{"formula": "beta-silicon nitride", "case": "Tc_{Si}, total spin moment of 2 μB in the -5 charge state and 1 μB in the -6 charge state", "xc": "DD-r²SCAN", "remark": "an unsure charge correction", "transition level above valence band (-5/-6) [eV]": 6.27, "transition level below conduction band (-5/-6) [eV]": 0.68}
{"formula": "sulfur adatom on free-standing single-layer 1T-ZrS₂", "xc": "HSE06 hybrid DFT", "remark": "one charge is never the lowest in HSE06 (negative U); such values missed their lab check", "transition level above valence band (0/-1) [eV]": 2.12, "transition level below conduction band (0/-1) [eV]": -0.06}
{"formula": "hafnium orthosilicate (HfSiO₄)", "sg": "No. 141", "case": "N_{O}–La_{Hf} pair, lowest formation energy configuration for each q", "xc": "HSE06 hybrid DFT", "remark": "the pair may not be bound; not checked against measurements", "transition level above valence band (0/-1) [eV]": 2.08, "pressure coefficient of the transition level's height above the valence band (0/-1) [meV/GPa]": 0, "pressure coefficient of the transition level's depth below the conduction band (0/-1) [meV/GPa]": 24}
{"formula": "alpha-aluminum oxide", "case": "Ptᵢ, total spin moment of 0 μB in the +2 charge state and 1 μB in the +1 charge state", "xc": "DD-r²SCAN", "transition level above valence band (+2/+1) [eV]": 4.77, "transition level below conduction band (+2/+1) [eV]": 5.38}
{"formula": "4H-SiC", "sg": "P63mc", "case": "B on Si's site next to Mg on Si's site, on the quasi-cubic site of Si and the quasi-cubic site of Si, net spin 2 μB at charge +1 and 3 μB at charge 0", "xc": "r2SCAN meta-GGA", "remark": "the spin is unsure; one charge would lose its carrier to a band; this method missed its lab check", "transition level above valence band (+1/0) [eV]": -0.04, "transition level below conduction band (+1/0) [eV]": 2.65}
{"formula": "β-gallium(III) oxide", "sg": "No. 12", "case": "S_{O}, O site surrounded by 3 Ga atoms averaging 1.91 Å away, m_tot(q = +1) = 1 μB, m_tot(q = 0) = 0 μB", "xc": "r2SCAN meta-GGA", "remark": "one charge is never the lowest (negative U); this method missed its lab check", "transition level above valence band (+1/0) [eV]": 0.38, "transition level below conduction band (+1/0) [eV]": 2.64}
{"formula": "zinc(II) oxide (ZnO)", "case": "V_{Zn}–Ag_{Zn} pair, total spin moment of 2 μB in the +1 charge state and 1 μB in the 0 charge state", "xc": "HSE06 hybrid DFT", "remark": "the spin is unsure", "transition level above valence band (+1/0) [eV]": 0.21, "transition level below conduction band (+1/0) [eV]": 2.33}
{"formula": "Se on S's site beside a vacancy of S in the same plane in free-standing monolayer 2H-MoS2", "xc": "HSE06 hybrid DFT", "remark": "such values missed their lab check", "transition level above valence band (+1/0) [eV]": -0.17, "transition level below conduction band (+1/0) [eV]": 2.39, "transition level relative to the vacuum level (+1/0) [eV]": -6.54, "transition level above valence band (0/-1) [eV]": 1.74, "transition level below conduction band (0/-1) [eV]": 0.49, "transition level relative to the vacuum level (0/-1) [eV]": -4.64}